crystal	space group	method	magnetization M [Bohr magnetons per atom]
CaIn2Se4	Fd-3m	r²SCAN+rVV10	0.0
LiFePdF6	P-421m	r²SCAN+U	0.0